1. AlGaAsSb (Cc): WC (remark: doubtful: it includes the strain energy of another functional's geometry) mixing enthalpy with respect to I-42d Al2AsSb and I-42d Ga2AsSb 3.333 meV atom⁻¹